Task: estimate the Boltzmann equation in r2SCAN+rVV10, with Ga's mass set to 209 result for GaPSc2 [Cmcm, No. 63] (temperature: 300, grain: 20, mass of: Ga, mass: 209.0) (remark: without scattering by electrons; metallic, and in good metals electrons carry most of the heat; the lattice part leaves out scattering by electrons, so may be too high).
Answer: κl,avg (300 K, BTE, r2SCAN, mass of one element modified) 10.06 W m-1 K-1, r2SCAN Boltzmann-transport lattice thermal conductivity κl along the best-conducting direction at 300 K after mass substitution on one element 13.89 W m-1 K-1, minimum over directions of the lattice thermal conductivity κl at 300 K from r2SCAN Boltzmann transport with mass substitution on one element 3.96 W m-1 K-1, lattice thermal conductivity anisotropy κ_max/κ_min at 300 K with one element's mass changed (BTE, r2SCAN) 3.51, κ_lat (avg., isotopically pure, 300 K, r2SCAN-BTE, mass of one element modified) 10.24 W m-1 K-1 and a-axis lattice thermal conductivity κ_lat at 300 K with mass substitution on one element (r2SCAN, phonon BTE) 12.34 W m-1 K-1